First-principles data

1. In-Ga-Zn oxide (amorphous, 2:3:1 metal atomic ratio), O atom (bonded to 3 Ga at 1.86 to 1.90 Å), defect-free, quenched sample 8: LAK on r2SCAN geometries (remark: such values missed their lab check; a learned potential made the glass) ¹⁷O QCC (C_Q) 5.60 MHz
2. In-Ga-Zn oxide (amorphous, 1:3:6 metal atomic ratio), O atom (bonded to 1 In, 1 Ga and 1 Zn; 3.18 Å from the defect) at an O vacancy holding one H (charge -1; as H on metal; the missing O was bonded to 1 Ga and 3 Zn; nearest metals Zn at 1.5 Å, Ga at 1.7 Å, Zn at 2.0 Å, Zn at 2.3 Å and Ga at 3.4 Å): HSE06 on r2SCAN geometries (remark: such values missed their lab check; a learned potential made the glass; metals trap two of the electrons, and in HSE06 such forms are almost never as stable as charge +1) ¹⁷O QCC (C_Q) 5.74 MHz
3. amorphous ternary oxide containing indium and zinc in a mole ratio of 2 to 1, O atom (bonded to 4 In at 2.12 to 2.26 Å), defect-free, quenched sample 7: LAK on r2SCAN geometries (remark: such values missed their lab check; a learned potential made the glass) ¹⁷O QCC (C_Q) -0.72 MHz
4. In-Ga-Zn oxide (amorphous, 3:1:1 metal atomic ratio), O atom (bonded to 2 In and 2 Zn; 2.36 Å from the defect) at an O vacancy with one H 2.7 Å away (charge -1; as H on metal; the missing O was bonded to 4 In; the metals nearest to the vacant site are In at 1.9 Å, In at 2.3 Å, In at 2.6 Å, In at 2.7 Å and In at 2.8 Å): r2SCAN (remark: such values missed their lab check; a learned potential made the glass; it may ionize in a larger cell; metals trap two of the electrons, and in HSE06 such forms are almost never as stable as charge +1; the sign means little, as η is near 1) ¹⁷O QCC (C_Q) -1.96 MHz, EFG tensor asymmetry 1
5. In-Ga-Zn oxide (amorphous, 1:2:1 metal atomic ratio), O atom (bonded to 1 In, 1 Ga and 1 Zn; 3.73 Å from the defect) at interstitial H (charge +1; as a hydroxyl; nearest metals Ga at 2.3 Å, In at 2.6 Å, Ga at 2.8 Å, Ga at 2.8 Å and Ga at 2.9 Å): LAK on r2SCAN geometries (remark: such values missed their lab check; a learned potential made the glass) ¹⁷O QCC (C_Q) 4.96 MHz
6. In-Ga-Zn oxide (amorphous, 1:3:2 metal atomic ratio), O atom (bonded to 1 In and 2 Ga; 3.40 Å from the defect) at an O vacancy (charge 0; the missing O was bonded to 1 In, 2 Ga and 1 Zn; nearest metals In at 1.6 Å, Ga at 2.0 Å, Zn at 2.1 Å, Ga at 2.2 Å and Zn at 3.6 Å): HSE06 on r2SCAN geometries (remark: such values missed their lab check; a learned potential made the glass) ¹⁷O QCC (C_Q) 5.02 MHz
7. amorphous In-Ga oxide (In:Ga = 2:1), O atom (bonded to 2 In and 1 Ga; 2.63 Å from the defect) at an O vacancy holding one H (charge +1; as H on metal; the missing O was bonded to 4 In; nearest metals In at 2.0 Å, In at 2.3 Å, In at 2.4 Å, In at 2.5 Å and In at 3.3 Å): HSE06 on r2SCAN geometries (remark: such values missed their lab check; a learned potential made the glass; includes a lasting rearrangement of the glass) ¹⁷O QCC (C_Q) 4.70 MHz
8. amorphous In-Ga-Zn oxide (In:Ga:Zn = 1:1:2), O atom (bonded to 2 In and 1 Zn at 1.87 to 2.15 Å), defect-free, quenched sample 7: LAK on r2SCAN geometries (remark: such values missed their lab check; a learned potential made the glass) ¹⁷O QCC (C_Q) 3.74 MHz
9. In-Ga-Zn oxide (amorphous, 2:1:2 metal atomic ratio), O atom (bonded to 1 In, 1 Ga and 2 Zn; 3.77 Å from the defect) at interstitial H (charge -1; as a hydroxyl; nearest metals In at 2.6 Å, In at 2.6 Å, Zn at 2.8 Å, In at 2.9 Å and Zn at 3.1 Å): HSE06 on r2SCAN geometries (remark: such values missed their lab check; a learned potential made the glass; it may ionize in a larger cell; metals trap two of the electrons, and in HSE06 such forms are almost never as stable as charge +1) ¹⁷O QCC (C_Q) 2.64 MHz
10. amorphous In-Zn oxide (In:Zn = 1:5), O atom (bonded to 2 In and 2 Zn at 2.00 to 2.26 Å), defect-free, quenched sample 4: LAK on r2SCAN geometries (remark: such values missed their lab check; a learned potential made the glass) ¹⁷O QCC (C_Q) -2.57 MHz
11. In-Ga-Zn oxide (amorphous, 3:2:1 metal atomic ratio), O atom (bonded to 3 In and 1 Zn; 2.89 Å from the defect) at interstitial H (charge -1; as H on metal; nearest metals In at 1.8 Å, Ga at 2.4 Å, Ga at 2.9 Å, In at 2.9 Å and Zn at 3.0 Å): HSE06 on r2SCAN geometries (remark: such values missed their lab check; a learned potential made the glass; usually not the lowest form at this charge) ¹⁷O QCC (C_Q) 4.53 MHz
12. amorphous ternary oxide containing indium and gallium in a mole ratio of 3 to 1, O atom (bonded to 2 In and 1 Ga at 1.88 to 2.14 Å), defect-free, quenched sample 6: LAK on r2SCAN geometries (remark: such values missed their lab check; a learned potential made the glass) ¹⁷O QCC (C_Q) 4.25 MHz
13. In-Ga-Zn oxide (amorphous, 2:1:3 metal atomic ratio), O atom (neighbours Zn at 1.90 Å (which has 4 O), Zn at 1.95 Å (4 O), Zn at 1.96 Å (4 O), In at 2.16 Å (6 O); 2.7 Å from the defect) at an O vacancy holding one H (charge -1; as H on metal; the missing O was bonded to 2 In, 1 Ga and 1 Zn; nearest metals In at 1.8 Å, In at 2.2 Å, Ga at 2.4 Å, Zn at 2.8 Å and Zn at 3.4 Å): LAK on r2SCAN geometries (remark: such values missed their lab check; a learned potential made the glass; it may ionize in a larger cell; metals trap two of the electrons, and in HSE06 such forms are almost never as stable as charge +1; includes a lasting rearrangement of the glass) ¹⁷O QCC (C_Q) 1.33 MHz, EFG tensor asymmetry 0.59
14. In-Ga-Zn oxide (amorphous, 2:1:1 metal atomic ratio), O atom (bonded to 1 In, 1 Ga and 1 Zn; 3.40 Å from the defect) at an O vacancy with one H 3.7 Å away (charge -1; as H on metal; the missing O was bonded to 1 In, 1 Ga and 1 Zn; the metals nearest to the vacant site are In at 2.2 Å, In at 2.6 Å, Ga at 3.3 Å, Zn at 3.6 Å and Ga at 3.8 Å): HSE06 on r2SCAN geometries (remark: such values missed their lab check; a learned potential made the glass; it may ionize in a larger cell; metals trap two of the electrons, and in HSE06 such forms are almost never as stable as charge +1; includes a lasting rearrangement of the glass) ¹⁷O QCC (C_Q) 4.08 MHz
15. amorphous Ga-Zn oxide (Ga:Zn = 2:1), O atom (bonded to 2 Ga and 1 Zn; to 2 Ga without the defect; 3.09 Å from the defect) at an O vacancy holding one H (charge -1; as H on metal; the missing O was bonded to 3 Ga; nearest metals Ga at 1.5 Å, Ga at 2.0 Å, Zn at 2.7 Å, Ga at 2.8 Å and Zn at 3.4 Å): LAK on r2SCAN geometries (remark: such values missed their lab check; a learned potential made the glass; metals trap two of the electrons) ¹⁷O QCC (C_Q) -3.81 MHz
16. amorphous In-Zn oxide (In:Zn = 5:1), O atom (bonded to 3 In at 2.01 to 2.16 Å), defect-free, quenched sample 5: LAK on r2SCAN geometries (remark: such values missed their lab check; a learned potential made the glass) ¹⁷O QCC (C_Q) -2.76 MHz